DFT results

[r2SCAN+U] double perovskite MnMgLa2O6: band strength A of the most intense infrared absorption = 957 km/mol per formula unit, volume-normalized sum of all IR mode intensities = 79.19 km/mol per Å³, relative contribution of the strongest band to the total infrared intensity = 10 %, maximum zone-center phonon frequency without the nonanalytic correction = 712 1/cm